Computed values

When LiCa$_2$ICl$_4$ (P$\bar{1}$) is calculated with r2SCAN, the magnetic moment is 0.0 μ_B/atom.
When Ba$_2$Gd$_2$Co$_6$B$_6$Br (Amm2) is calculated with r2SCAN (remark: the magnetic order is undecided), the magnetic moment is 0.8 μ_B/atom.
When LaNiIn$_2$ (Cmcm) is calculated with r2SCAN, the magnetic moment is 0.0 μ_B/atom.
When Mg$_{20}$Zn$_7$Mn$_8$O$_{35}$ (R$\bar{3}$) is calculated with r2SCAN (remark: the magnetic order is undecided), the magnetic moment is 0.0 μ_B/atom.
When tetragonal HoCo₂P₂ (No. 139) is calculated with r2SCAN (remark: 4f moments left out; the magnetic order is undecided), the magnetic moment is 0.0 μ_B/atom.
We ran r2SCAN+rVV10 on Tl$_3$CdICl$_4$ (C2/m) and found that its magnetic moment is 0.0 μ_B/atom.
When Sr6Mg2As2Te5 (R-3m) is calculated with r2SCAN+rVV10, the magnetic moment is 0.0 μ_B/atom.
We ran r2SCAN on La$_4$Cu$_3$Si$_3$I (P$\bar{6}$m2) (remark: the magnetic order is undecided) and found that its magnetic moment is 0.1 μ_B/atom.
We ran r2SCAN on Nb$_5$IrB$_4$ (Pmmn) and found that its magnetic moment is 0.0 μ_B/atom.
We ran r2SCAN on MgNiPt$_5$Au$_3$ (Pmm2) (remark: the magnetic order is undecided) and found that its magnetic moment is 0.0 μ_B/atom.
When ordered Cs$_{0.5}$Rb$_{0.5}$InTe$_2$ (P4/nbm) is calculated with r2SCAN+rVV10, the magnetic moment is 0.0 μ_B/atom.
When Mg5Zn14AlO(OH)20F19 (P1) is calculated with r2SCAN, the magnetic moment is 0.0 μ_B/atom.
We ran r2SCAN on W$_3$Re (Cmmm) and found that its magnetic moment is 0.0 μ_B/atom.
We ran r2SCAN on RhAlGe (F-43m) and found that its magnetic moment is 0.0 μ_B/atom.
When Y$_4$Si$_3$ (I$\bar{4}$3d) is calculated with r2SCAN, the magnetic moment is 0.0 μ_B/atom.
When Mg17Cd12 (I-43m) is calculated with r2SCAN, the magnetic moment is 0.0 μ_B/atom.
When BaCu$_2$ZrS$_4$ (P222$_1$) is calculated with r2SCAN+rVV10, the magnetic moment is 0.0 μ_B/atom.
When Ba$_4$SmSbS$_4$ (I4/m) is calculated with r2SCAN+rVV10 (remark: 4f moments left out), the magnetic moment is 0.0 μ_B/atom.
We ran r2SCAN on La$_4$AlTe$_3$ (I4/mmm) and found that its magnetic moment is 0.0 μ_B/atom.
When Rb$_2$Cr$_4$O$_{13}$ (P2$_1$/c) is calculated with r2SCAN, the magnetic moment is 0.0 μ_B/atom.
When Cu$_2$HgSiO$_4$ (Pmn2$_1$) is calculated with HSE06, the magnetic moment is 0.0 μ_B/atom.
We ran r2SCAN on Na2TiO3 (Cc) and found that its magnetic moment is 0.0 μ_B/atom.
When RhIrCu$_2$B$_2$ (Cc) is calculated with r2SCAN, the magnetic moment is 0.0 μ_B/atom.
When BaCuInS$_3$ (Pna2$_1$) is calculated with r2SCAN+rVV10, the magnetic moment is 0.0 μ_B/atom.
When La$_2$Ni$_2$Se (P6$_3$/mmc) is calculated with r2SCAN (remark: the magnetic order is undecided), the magnetic moment is 0.1 μ_B/atom.
We ran r2SCAN on GdGa$_{23}$B$_8$N$_{32}$ (P1) (remark: the magnetic order is undecided) and found that its magnetic moment is 0.1 μ_B/atom.
When PtV$_2$O$_6$ (C2/c) is calculated with r2SCAN, the magnetic moment is 0.0 μ_B/atom.
When RbTlCa$_2$Re$_2$O$_{10}$ (P4/nmm) is calculated with r2SCAN, the magnetic moment is 0.0 μ_B/atom.
When Sc$_3$In$_2$N$_2$ (R$\bar{3}$m) is calculated with r2SCAN, the magnetic moment is 0.0 μ_B/atom.
When W$_5$Ni$_6$Pd$_7$ (Pmmm) is calculated with r2SCAN, the magnetic moment is 0.0 μ_B/atom.
We ran r2SCAN on InHf$_2$N$_3$ (P$\bar{3}$m1) and found that its magnetic moment is 0.0 μ_B/atom.
We ran r2SCAN on potassium metaphosphate (P2$_1$3) and found that its magnetic moment is 0.0 μ_B/atom.